tetragonal RbCuO [No. 139] was studied in r2SCAN, where its electric field gradient V_zz at Rb equals 6.44 ×10²¹ V/m², its electric field gradient asymmetry η at the rubidium nucleus equals 0.80, its magnitude of the Rb quadrupole coupling constant equals 20.8 MHz, its highest nuclear quadrupole resonance frequency of rubidium equals 11.4 MHz, its electric field gradient V_zz at Cu equals -9.22 ×10²¹ V/m² and its electric field gradient asymmetry η at the copper nucleus equals 0.08. Within r2SCAN, tetragonal LaGaO2S [No. 99] is found to have a La 5d electron count per atom (filled states) of 1.3, a VBM-referenced center of mass of the occupied La 5d partial DOS of -2.46 eV, a La 4f electron count per atom (filled states) of 0.2, a VBM-referenced center of mass of the occupied La 4f partial DOS of -1.57 eV, a Ga 4s electron count per atom (filled states) of 0.6 and a VBM-referenced center of mass of the occupied Ga 4s partial DOS of -6.03 eV. Within r2SCAN+U+rVV10, monoclinic potassium hexachloromolybdate(IV) (K2MoCl6) [No. 12] is found to have an electric field gradient V_zz at K of -0.29 ×10²¹ V/m², an electric field gradient asymmetry η at the potassium nucleus of 0.61, a magnitude of the K quadrupole coupling constant of 0.427 MHz, a highest nuclear quadrupole resonance frequency of potassium of 0.226 MHz, an electric field gradient V_zz at Mo of -14.3 ×10²¹ V/m² and an electric field gradient asymmetry η at the molybdenum nucleus of 0.63. Within r2SCAN+rVV10, triclinic C26H26Br2CuN6O2S2 [No. 2] is found to have an E_hull of 194 meV/atom, an E_coh per atom of 4.89 eV/atom and a ρ_calc of 1.88 g/cm³. TiCrB4 [Immm] was studied in r2SCAN, where its DOS at E_F equals 0.19 per eV per atom. cubic ytterbium (Yb) [No. 225] was studied in r2SCAN, where its 450 nm reflectance equals 58 %, its 550 nm reflectance equals 60 %, its 633 nm reflectance equals 58 % and its 650 nm reflectance equals 57 %. Within r2SCAN, YRu2BC [Cmcm] is found to have a mean imaginary dielectric constant ε₂ due to interband transitions at wavelengths of 800 to 2500 nm of 35. SrAgBr2Cl [P21/m] was studied in r2SCAN+rVV10 shifted to the HSE06 gap, where its long-wavelength index of refraction equals 1.89, its high-frequency dielectric constant ε_∞ equals 3.56, its n(589 nm) equals 1.93, its long-wavelength birefringence equals 0.035, its Δn at 589 nm equals 0.041 and its Abbe number equals 28.